Computed values

[r2SCAN] Nb₅Co₆Pt in Immm: crystallographic density D_x = 10.14 g/cm3, mean NN distance = 2.519 angstrom, unit cell dimension a = 4.284 angstrom, cell length b = 6.227 angstrom, unit cell dimension c = 12.44 angstrom, average distance d_avg from Co to the 13 nearest atoms = 2.752 angstrom
[PBEsol] Ru₄IrRhCo₈ in Pm: crystallographic density D_x = 11.67 g/cm3, mean NN distance = 2.483 angstrom, unit cell dimension a = 4.480 angstrom, cell length b = 2.587 angstrom, unit cell dimension c = 14.45 angstrom, cell angle beta (conventional cell) = 95.89 °
[PBEsol] Mn₃Ir₃Co₃Pb₂Si in Imm2: crystallographic density D_x = 13.43 g/cm3, mean NN distance = 2.519 angstrom, unit cell dimension a = 4.229 angstrom, cell length b = 12.76 angstrom, unit cell dimension c = 6.240 angstrom, average distance d_avg from Pb to the 8 nearest atoms = 2.720 angstrom
[r2SCAN] Cd₄SeS₃ in Amm2: crystallographic density D_x = 4.933 g/cm3, mean NN distance = 2.560 angstrom, unit cell dimension a = 4.207 angstrom, cell length b = 8.415 angstrom, unit cell dimension c = 11.88 angstrom, average distance d_avg from S to the 4 nearest atoms = 2.557 angstrom
[r2SCAN] Pt₆CuNi₃Al₆ in I4mm: crystallographic density D_x = 11.81 g/cm3, mean NN distance = 2.512 angstrom, unit cell dimension a = 5.519 angstrom, unit cell dimension c = 14.52 angstrom, average distance d_avg from Cu to the 12 nearest atoms = 2.719 angstrom, average distance d_avg from Ni to the 12 nearest atoms = 2.701 angstrom
[HSE06] aluminium sulfide in R3̄c: crystallographic density D_x = 2.921 g/cm3, mean NN distance = 2.369 angstrom, unit cell dimension a = 6.021 angstrom, unit cell dimension c = 16.31 angstrom, average distance d_avg from Al to the 6 nearest atoms = 2.408 angstrom [experiment: density = 2.36 g/cm³ (γ)]
[HSE06] BaSrNi₂O₆ in P6̄m2: crystallographic density D_x = 5.787 g/cm3, mean NN distance = 2.034 angstrom, unit cell dimension a = 5.527 angstrom, unit cell dimension c = 4.755 angstrom, average distance d_avg from Ba to the 12 nearest atoms = 2.868 angstrom, average distance d_avg from Sr to the 12 nearest atoms = 2.866 angstrom
[PBEsol] MnNi₃Se₆ in R3̄: crystallographic density D_x = 6.993 g/cm3, mean NN distance = 2.383 angstrom, unit cell dimension a = 6.170 angstrom, unit cell dimension c = 15.23 angstrom, average distance d_avg from Ni to the 6 nearest atoms = 2.411 angstrom, average distance d_avg from Mn to the 6 nearest atoms = 2.424 angstrom
[HSE06] Cs₂TaVCl₁₂ in P2/m: crystallographic density D_x = 2.759 g/cm3, mean NN distance = 2.477 angstrom, unit cell dimension a = 8.289 angstrom, cell length b = 7.553 angstrom, unit cell dimension c = 9.133 angstrom, cell angle beta (conventional cell) = 103.6 °
[HSE06] Mg₂Cd₆TeSSe₆ in P1: crystallographic density D_x = 4.920 g/cm3, mean NN distance = 2.601 angstrom, unit cell dimension a = 8.273 angstrom, cell length b = 8.273 angstrom, unit cell dimension c = 8.660 angstrom, average distance d_avg from S to the 4 nearest atoms = 2.556 angstrom
[r2SCAN] Y₂Cu₃Al₂ in C2/m: crystallographic density D_x = 5.510 g/cm3, mean NN distance = 2.605 angstrom, unit cell dimension a = 10.59 angstrom, cell length b = 4.108 angstrom, unit cell dimension c = 6.510 angstrom, cell angle beta (conventional cell) = 116.0 °
[r2SCAN] Cu₈Zn₄Al₇Ga in Fmm2: crystallographic density D_x = 5.937 g/cm3, mean NN distance = 2.471 angstrom, unit cell dimension a = 8.156 angstrom, cell length b = 8.169 angstrom, unit cell dimension c = 17.27 angstrom, average distance d_avg from Al to the 10 nearest atoms = 2.678 angstrom
[HSE06] CaMg₅Se₆ in P31m: crystallographic density D_x = 3.187 g/cm3, mean NN distance = 2.584 angstrom, unit cell dimension a = 7.484 angstrom, unit cell dimension c = 6.826 angstrom, average distance d_avg from Mg to the 4 nearest atoms = 2.580 angstrom, average distance d_avg from Ca to the 4 nearest atoms = 2.836 angstrom
[PBEsol] Na₂LaYTeS₃ in Pm: crystallographic density D_x = 4.026 g/cm3, mean NN distance = 2.835 angstrom, unit cell dimension a = 7.204 angstrom, cell length b = 4.152 angstrom, unit cell dimension c = 7.220 angstrom, cell angle beta (conventional cell) = 108.1 °
[r2SCAN] RbKMn2Cl6 in Cmmm: crystallographic density D_x = 2.936 g/cm3, mean NN distance = 2.680 angstrom, unit cell dimension a = 9.922 angstrom, cell length b = 9.994 angstrom, unit cell dimension c = 5.101 angstrom, average distance d_avg from K to the 8 nearest atoms = 3.402 angstrom
[HSE06] Ag₂Zn₂AlGaSe₆ in P1: crystallographic density D_x = 5.202 g/cm3, mean NN distance = 2.441 angstrom, unit cell dimension a = 7.096 angstrom, cell length b = 7.100 angstrom, unit cell dimension c = 7.177 angstrom, average distance d_avg from Ga to the 4 nearest atoms = 2.438 angstrom
[HSE06] Cs₄CrSeS₃ in Cm: crystallographic density D_x = 3.627 g/cm3, mean NN distance = 2.799 angstrom, unit cell dimension a = 10.07 angstrom, cell length b = 10.02 angstrom, unit cell dimension c = 8.429 angstrom, cell angle beta (conventional cell) = 125.2 °
[r2SCAN] In₄GaP₂Sb₃ in C2: crystallographic density D_x = 5.306 g/cm3, mean NN distance = 2.663 angstrom, average distance d_avg from Ga to the 4 nearest atoms = 2.582 angstrom
[r2SCAN] Zr2ScRhCu2Al3 in Amm2: crystallographic density D_x = 5.909 g/cm3, mean NN distance = 2.591 angstrom, unit cell dimension a = 4.098 angstrom, cell length b = 11.23 angstrom, unit cell dimension c = 6.573 angstrom, average distance d_avg from Zr to the 15 nearest atoms = 3.081 angstrom
[HSE06] K₂TaNbO₆ in Imm2: crystallographic density D_x = 5.809 g/cm3, mean NN distance = 2.083 angstrom, unit cell dimension a = 5.674 angstrom, cell length b = 7.935 angstrom, unit cell dimension c = 5.689 angstrom, average distance d_avg from Nb to the 6 nearest atoms = 2.001 angstrom
[r2SCAN] CdCu₂O₃ in Pmmn: crystallographic density D_x = 6.704 g/cm3, mean NN distance = 1.946 angstrom, unit cell dimension a = 3.994 angstrom, cell length b = 9.938 angstrom, unit cell dimension c = 3.588 angstrom, average distance d_avg from Cd to the 6 nearest atoms = 2.378 angstrom
[r2SCAN] Pt₄TiPd₃Si₂Ge₂ in I4mm: crystallographic density D_x = 11.96 g/cm3, mean NN distance = 2.397 angstrom, unit cell dimension a = 5.435 angstrom, unit cell dimension c = 12.68 angstrom, mean nearest-neighbour distance of Pd = 2.334 angstrom, mean nearest-neighbour distance of Ti = 2.457 angstrom
[r2SCAN] CdZnO₂ in C2/m: crystallographic density D_x = 7.627 g/cm3, mean NN distance = 2.212 angstrom, average distance d_avg from Zn to the 2 nearest atoms = 2.168 angstrom
[r2SCAN] SrAl₆ in P4/mmm: crystallographic density D_x = 2.684 g/cm3, mean NN distance = 2.692 angstrom, unit cell dimension a = 4.346 angstrom, unit cell dimension c = 8.173 angstrom, average distance d_avg from Al to the 3 nearest atoms = 2.620 angstrom
[r2SCAN] TaV2Rh3Ni6 in C2/m: crystallographic density D_x = 10.73 g/cm3, mean NN distance = 2.524 angstrom, unit cell dimension a = 9.040 angstrom, cell length b = 5.113 angstrom, unit cell dimension c = 6.321 angstrom, cell angle beta (conventional cell) = 91.69 °
[r2SCAN] Hf₆ZrNbN₈ in C2: crystallographic density D_x = 12.36 g/cm3, mean NN distance = 2.232 angstrom, unit cell dimension a = 6.405 angstrom, cell length b = 12.72 angstrom, unit cell dimension c = 5.519 angstrom, cell angle beta (conventional cell) = 125.2 °
[r2SCAN] RuCo₂NiPtAl₅ in Amm2: crystallographic density D_x = 8.100 g/cm3, mean NN distance = 2.486 angstrom, unit cell dimension a = 3.040 angstrom, cell length b = 4.050 angstrom, unit cell dimension c = 20.23 angstrom, average distance d_avg from Ni to the 8 nearest atoms = 2.554 angstrom
[r2SCAN] Li3AlCu12 in Im-3m: crystallographic density D_x = 7.177 g/cm3, mean NN distance = 2.547 angstrom, unit cell dimension a = 7.211 angstrom, average distance d_avg from Li to the 12 nearest atoms = 2.548 angstrom, average distance d_avg from Al to the 12 nearest atoms = 2.553 angstrom
[r2SCAN] Ca₄IrRh₂PtSi₄ in Pm: crystallographic density D_x = 6.053 g/cm3, mean NN distance = 2.634 angstrom, unit cell dimension a = 7.136 angstrom, cell length b = 4.078 angstrom, unit cell dimension c = 8.161 angstrom, cell angle beta (conventional cell) = 90.02 °
[HSE06] Fr₄SbAs₅ in Cm: crystallographic density D_x = 5.160 g/cm3, mean NN distance = 2.972 angstrom, unit cell dimension a = 10.02 angstrom, cell length b = 10.88 angstrom, unit cell dimension c = 9.517 angstrom, cell angle beta (conventional cell) = 120.5 °
[PBEsol] Fe₆Co₅NiPt₂ in Amm2: crystallographic density D_x = 11.03 g/cm3, mean NN distance = 2.430 angstrom, unit cell dimension a = 3.943 angstrom, cell length b = 3.943 angstrom, unit cell dimension c = 20.89 angstrom, average distance d_avg from Co to the 8 nearest atoms = 2.458 angstrom
[PBEsol] MnCrFe4Pt2Pd4 in P-1: crystallographic density D_x = 11.73 g/cm3, mean NN distance = 2.593 angstrom, unit cell dimension a = 4.577 angstrom, cell length b = 6.045 angstrom, unit cell dimension c = 6.543 angstrom, average distance d_avg from Mn to the 12 nearest atoms = 2.697 angstrom